Within r²SCAN, CuAlSe2 (P63/mmc) is found to have a strong-absorption edge at α = 10 × 10⁴ cm⁻¹ of 2.685 eV, a reflectance at 589 nm of 25.98 %, a n(589 nm) of 3.078, an extinction coefficient k at 589 nm of 0.063, a n(193 nm) of 2.463 and an extinction coefficient k at 193 nm of 2.012. In experiments on CuAlSe2 (chalcopyrite, I-42d), the refractive index is 2.6.